DFT results

At the DFT-PBE level, rhombohedral S6 Se1 Sn4 Te1 (R3m) (remark: doubtful: the gap is so narrow that the bands may be inverted) shows an average electron effective mass of 0.40 m₀.
At the DFT-PBEsol level, orthorhombic Al2 Cd1 O4 (Cmcm) shows an average electron effective mass of 0.29 m₀.
According to r²SCAN+rVV10, rhombohedral Ge1 Sb2 Se4 (R3m) has an average electron effective mass of 0.18 m₀.
According to PBE+D3(BJ), rhombohedral In2 S1 Se1 (R3m) has an average electron effective mass of 0.11 m₀.